| Crystal | System | Theory | Remark | Result |
|---|---|---|---|---|
| wurtzite AlN with Ca on 16.7% of the cation sites and Zr on 16.7% of the cation sites | (0001) film at 0% biaxial strain, one quasi-random Al32Ca8Zr8N48 cell, lowest unconstrained path found for polarization reversal in 48 formula units | GGA-PBEsol | not checked against measurements | energy barrier for polarization reversal 34.3 meV per formula unit |
| polar o-Hf0.5Zr0.5O2 co-doped on the cation sublattice with Ba (3.12%) and Ta (6.25%) | stress-free, one quasi-random Zr15Hf14Ta2BaO64 cell, uniform polarization reversal through the tetragonal structure | GGA-PBEsol | not checked against measurements | energy barrier for polarization reversal 50.5 meV per formula unit; total energy change on polarization reversal with the dopant configuration frozen -7.2 meV per formula unit; ½ΔP on switching, c-axis component 54.4 μC/cm² |
| polar o-ZrO2 co-doped on the cation sublattice with Y (9.38%) and V (9.38%) | stress-free, one quasi-random Zr26Y3V3O64 cell, uniform polarization reversal through the tetragonal structure | DFT-LDA | not checked against measurements; the polar phase is strongly distorted | energy barrier for polarization reversal 18.8 meV per formula unit; total energy change on polarization reversal with the dopant configuration frozen 11.4 meV per formula unit; ½ΔP on switching, c-axis component 44.0 μC/cm² |
| polar orthorhombic (Pca21) HfO2 with Y on 6.25% of the cation sites and compensating vacancies on 1.56% of the O sites | (111) film at -3% biaxial strain, one quasi-random Hf30Y2O63 cell, uniform polarization reversal through the tetragonal structure | r2SCAN+rVV10 | not checked against measurements | energy barrier for polarization reversal 42.0 meV per formula unit; total energy change on polarization reversal with the dopant configuration frozen 21.0 meV per formula unit; ½ΔP on switching, c-axis component 52.8 μC/cm²; Ps (⊥ film plane) 31.8 μC/cm² |
| polar orthorhombic Hf0.5Zr0.5O2 (space group Pca2_1) with 12.5% of the cations replaced by Gd and 6.25% of the anions replaced by F | stress-free, one quasi-random Hf14Zr14Gd4O60F4 cell, lowest unconstrained path found for polarization reversal in 32 formula units | r2SCAN+rVV10 | not checked against measurements; may be too low | energy barrier for polarization reversal 46.3 meV per formula unit |
| polar o-HfO2 co-doped on the cation sublattice with Si (3.12%) and Ti (3.12%) | stress-free, one quasi-random Hf30SiTiO64 cell, uniform polarization reversal with the polar and spacer layers swapping roles | GGA-PBEsol | not checked against measurements | energy barrier for polarization reversal 51.3 meV per formula unit; total energy change on polarization reversal with the dopant configuration frozen -0.4 meV per formula unit; ½ΔP on switching, c-axis component 48.6 μC/cm² |
| polar orthorhombic (Pca21) HfO2 with Ti on 12.5% of the cation sites | (001) film at 0% biaxial strain, one quasi-random Hf28Ti4O64 cell, uniform polarization reversal with the polar and spacer layers swapping roles | r2SCAN+rVV10 | not checked against measurements | energy barrier for polarization reversal 43.9 meV per formula unit; total energy change on polarization reversal with the dopant configuration frozen -0.2 meV per formula unit; ½ΔP on switching, c-axis component 53.9 μC/cm² |
| polar orthorhombic (Pca21) ZrO2 with Ga on 6.25% of the cation sites and compensating vacancies on 1.56% of the O sites | (001) film at -2% biaxial strain, one quasi-random Zr30Ga2O63 cell, lowest unconstrained path found for polarization reversal in 32 formula units | HSE06 on r2SCAN+rVV10 geometries | not checked against measurements; its saddle is one of uniform reversal | energy barrier for polarization reversal 27.5 meV per formula unit |
| wurtzite-structure ZnO with 4.17% of its cation sites occupied by Co | stress-free, one quasi-random Zn46Co2O48 cell, uniform polarization reversal through the layered hexagonal structure | GGA-PBEsol | not checked against measurements; a structure has almost no gap, so the k-mesh may be too coarse | energy barrier for polarization reversal 121.8 meV per formula unit; total energy change on polarization reversal with the dopant configuration frozen 0.0 meV per formula unit |
| polar orthorhombic ZrO2 (space group Pca2_1) with 6.25% of the cations replaced by Y and 3.12% of the anions replaced by H | stress-free, one quasi-random Zr30Y2O62H2 cell, lowest unconstrained path found for polarization reversal in 32 formula units | r²SCAN | not checked against measurements; its saddle is one of uniform reversal | energy barrier for polarization reversal 37.2 meV per formula unit |
| polar orthorhombic (Pca21) ZrO2 with In on 6.25% of the cation sites and compensating vacancies on 1.56% of the O sites | (111) film at 0% biaxial strain, one quasi-random Zr30In2O63 cell, uniform polarization reversal through the tetragonal structure | r²SCAN | not checked against measurements | energy barrier for polarization reversal 29.8 meV per formula unit; total energy change on polarization reversal with the dopant configuration frozen 0.8 meV per formula unit; ½ΔP on switching, c-axis component 47.7 μC/cm² |
| zinc-doped ZrO2 in the polar Pca2_1 phase, Zn on 3.12% of cation sites with compensating V_O on 1.56% of O sites | (111) film at -2% biaxial strain, one quasi-random Zr31ZnO63 cell, uniform polarization reversal with the polar and spacer layers swapping roles | r²SCAN | not checked against measurements | energy barrier for polarization reversal 33.2 meV per formula unit; total energy change on polarization reversal with the dopant configuration frozen 26.3 meV per formula unit; ½ΔP on switching, c-axis component 50.2 μC/cm² |
| polar o-Hf0.5Zr0.5O2 co-doped on the cation sublattice with La (6.25%) and Ta (6.25%) | (001) film at 0% biaxial strain, one quasi-random Hf14Zr14La2Ta2O64 cell, uniform polarization reversal with oxygen crossing the cation planes, through Pbcm | HSE06 on r2SCAN+rVV10 geometries | not checked against measurements | energy barrier for polarization reversal 170.6 meV per formula unit |
| polar o-Hf0.5Zr0.5O2 co-doped on the cation sublattice with Y (12.5%) and W (6.25%) | stress-free, one quasi-random Hf13Zr13Y4W2O64 cell, lowest unconstrained path found for polarization reversal in 32 formula units | HSE06 on r2SCAN+rVV10 geometries | not checked against measurements | energy barrier for polarization reversal 10.2 meV per formula unit |
| polar o-ZrO2 co-doped on the cation sublattice with Ba (3.12%) and Nb (6.25%) | stress-free, one quasi-random Zr29Nb2BaO64 cell, uniform polarization reversal with oxygen crossing the cation planes, through Pbcm | HSE06 on r2SCAN+rVV10 geometries | not checked against measurements | energy barrier for polarization reversal 141.1 meV per formula unit |
| gadolinium-doped HfO2 in the polar Pca2_1 phase, Gd on 6.25% of cation sites with compensating V_O on 1.56% of O sites | (001) film at +3% biaxial strain, one quasi-random Hf30Gd2O63 cell, uniform polarization reversal with oxygen crossing the cation planes, through Pbcm | r2SCAN+rVV10 | not checked against measurements | energy barrier for polarization reversal 169.7 meV per formula unit; total energy change on polarization reversal with the dopant configuration frozen 5.5 meV per formula unit; ½ΔP on switching, c-axis component 72.9 μC/cm² |